Simulation summary

At the r2SCAN+U, scaled to measurement level, monoclinic Cu2Mg2PH4Cl7 (Pc) (ion: Mn2+) shows an energy of Mn²⁺'s emission from r2SCAN+U of 2.25 eV.

At the r2SCAN+U, scaled to measurement level, Mg3TeO6 (Pna21) shows an energy of Mn²⁺'s emission from r2SCAN+U of 1.59 eV.